Computed values

Ru interstitial in a-TeO2, charge +2, Fermi level at mid-gap, mean over cells' lowest sites by HSE06 on r2SCAN geometries (remark: not checked against measurements; a learned potential made the glass) -> E_sol vs. isolated Ru atom -4.16 eV
cubic ZnTe, substitutional platinum on the zinc site by DD-RSH-CAM (remark: spin-orbit coupling matters here, and is left out; less sure for a partly filled d or f shell) -> (0/+1) donor level above the valence band 0.26 eV, (0/+1) donor level below the conduction band 2.55 eV, (−1/0) acceptor level above the valence band 1.16 eV, (−1/0) acceptor level below the conduction band 1.64 eV, (−2/−1) double acceptor level above the valence band 1.99 eV, (−2/−1) double acceptor level below the conduction band 0.82 eV
amorphous In-Ga-Zn oxide (In:Ga:Zn = 1:4:1), O atom (bonded to 2 Ga and 2 Zn; to 3 Ga and 1 Zn without the defect; 2.79 Å from the defect) at interstitial H (charge -1; as a hydroxyl; nearest metals Zn at 2.4 Å, Ga at 2.5 Å, In at 2.6 Å, Zn at 2.7 Å and Zn at 2.7 Å) by LAK on r2SCAN geometries (remark: such values missed their lab check; a learned potential made the glass; it may ionize in a larger cell; metals trap two of the electrons, and in HSE06 such forms are almost never as stable as charge +1) -> ¹⁷O quadrupole coupling C_Q (eQV_zz/h) -4.16 MHz
transition state in the aqueous cleavage of the Hf-O bond of HfF3-OSi(OH)3 (a cluster model of a silicate of Hf) by acid hydrolysis with H3O⁺, 3 further explicit waters, etchant at 1 mol/L, hydrolysis; at this point: Hf-O breaks by B3LYP-D4/C-PCM -> unsigned wavenumber of the imaginary mode 65 cm^-1
polar orthorhombic HfO2 in Pca2_1, no. 29, defect pair of substitutional silicon on the hafnium site and the oxygen vacancy, charge -1, spin 1/2, on the O site with 3 Hf at a mean 2.10 Å, about C1 symmetry, nucleus: O with 3 Hf at 2.02 to 2.09 Å, 3.05 Å from the atom with the most spin by PBEsol on HSE06 geometries (remark: the electron may be partly the host's own) -> ¹⁷O hyperfine coupling (A_xx + A_yy + A_zz)/3 -10.6 MHz, ¹⁷O anisotropic hfi parameter (A∥ − a)/2 -1.26 MHz, N↑ − N↓ in the atom's Voronoi cell 0.022 electrons
aqueous GaF2(H2O)-OGa(OH)2(H2O) + HF + H3O⁺ reaction (Ga–O cleavage, Ga2O3 cluster model), 3 further explicit waters, etchant at 1 mol/L, its parts already together, a path on which the metal first binds the new group by ωB97M-V/SMD//B3LYP-D4 (remark: this method missed its lab check; includes the metal's uptake of water; the metal may hold too few waters; forms with a further bridge, which can be much lower, were left out) -> free energy of the pre-reaction complex with respect to the isolated reactants at 25 °C -65.6 kJ mol⁻¹, ΔG at 25 °C from the separated reactants to the first transition state (Ga–F bond formation with hydrogen transfer) -50.5 kJ mol⁻¹, free-energy difference at 25 °C (first intermediate, with the bond intact and a non-water entering group attached to the metal, minus separated reactants) -83.9 kJ mol⁻¹, ΔG of TS2 vs. separated reactants (H transfer, 25 °C) -37.7 kJ mol⁻¹, Gibbs energy of the 2nd intermediate with respect to the infinitely separated reactants at 25 °C (bond retained, new group other than water coordinated to the metal) -42.3 kJ mol⁻¹, Gibbs energy ΔG at 25 °C of transition state 3 (gallium–oxygen bond cleavage accompanied by hydrogen transfer) referenced to infinitely separated reactants -36.1 kJ mol⁻¹
glassy Ga2O3, O atom (bonded to 3 Ga; 3.68 Å from the defect) at interstitial H (charge -1; as a hydroxyl; nearest metals Ga at 2.5 Å, Ga at 2.6 Å, Ga at 2.9 Å, Ga at 3.2 Å and Ga at 3.2 Å) by r2SCAN (remark: such values missed their lab check; a learned potential made the glass; it may ionize in a larger cell; metals trap two of the electrons) -> ¹⁷O quadrupole coupling C_Q (eQV_zz/h) 6.39 MHz, EFG asymmetry parameter η 0.04
alpha-quartz GeO2 in P3_121, no. 152, defect pair of substitutional phosphorus on the germanium site and the oxygen vacancy, charge -1, C1 symmetry, local vibrational mode: the 7th highest of 7, in a phonon gap by r2SCAN (remark: its lab check passed, but had no case like this) -> ν_harm 356 cm^-1
a-InGaZnO (In:Ga:Zn = 2:3:1), In atom (with a share of the trapped electrons; neighbours O at 2.16, 2.16, 2.26 and 2.54 Å; nearest metal Ga at 2.67 Å; 1.78 Å from the defect) at an O vacancy holding one H (charge -1; as H on metal; the missing O was bonded to 1 In and 2 Ga; nearest metals In at 1.8 Å, Ga at 1.8 Å, Ga at 2.4 Å, Zn at 2.8 Å and In at 2.9 Å) by r2SCAN ΔSCF (remark: not checked against measurements; a learned potential made the glass; metals trap two of the electrons, and in HSE06 such forms are almost never as stable as charge +1; without the cell's charged background, about 0.2 eV higher per unit of positive charge) -> In 3d BE shift vs. mean In BE of the defect-free film 0.09 eV
HfO2/SiO2 on strained Si0.75Ge0.25(001) lattice-matched in plane to Si, Si dangling bond (backed by one Ge, one O and one Si) with added F (charge 0; 0.2 Å into the Si0.75Ge0.25 from the Si0.75Ge0.25/SiO2 interface at the channel's upper face; nearest its centre are F at 0.8 Å, Si at 0.8 Å and O at 2.1 Å) in a stack by PBEsol on HSE06 geometries (remark: atoms' shifts narrowly missed their lab check; one small model of the interface; the alloy is an ordered stand-in) -> defect-induced initial-state Si 2p core-level shift for one atom 0.8 Å from the defect center 0.71 eV, defect-induced initial-state O 1s core-level shift for one atom 2.1 Å from the defect center 0.15 eV, defect-induced initial-state Ge 2p core-level shift for one atom 2.6 Å from the defect center 0.01 eV, defect-induced initial-state Si 2p core-level shift for one atom 2.7 Å from the defect center -0.01 eV, defect-induced initial-state O 1s core-level shift for one atom 2.9 Å from the defect center -0.11 eV, defect-induced initial-state O 1s core-level shift for one atom 3.1 Å from the defect center -0.09 eV
otherwise clean A-face GaAs(111) in the 2×2 reconstruction, reaction C2H5* + H* → C2H6(g) (recombinative desorption) at two bonded surface atoms (Ga-C2H5 and As-H), 1.66 nm² cell by transition-state theory on r2SCAN+rVV10 (remark: this method missed its lab check on barriers; a higher saddle may lie on the way) -> log10 of the rate coefficient for crossing the barrier, in s⁻¹, at 400 °C 2.8, log10 of the rate coefficient for crossing the barrier, in s⁻¹, at 550 °C 4.7, log10 of the rate coefficient for crossing the barrier, in s⁻¹, at 700 °C 6.0
SiH3Cl* → SiH2Cl* + H* on Ni/Si-terminated NiSi(111) with 8.6 preadsorbed CO per nm², 1.16 nm² cell by harmonic transition-state theory on r2SCAN+rVV10//rev-vdW-DF2 (remark: the same calculation in rev-vdW-DF2 missed its lab check on clean surfaces' barriers; the surface itself rearranges) -> log₁₀ of the forward rate constant k_f (s⁻¹) at 200 °C 1.4, log₁₀ of the forward rate constant k_f (s⁻¹) at 300 °C 3.1, log₁₀ of the forward rate constant k_f (s⁻¹) at 400 °C 4.3, log10(reaction probability per collision from the gas) at 300 °C, site blocking by the layer ignored -8.9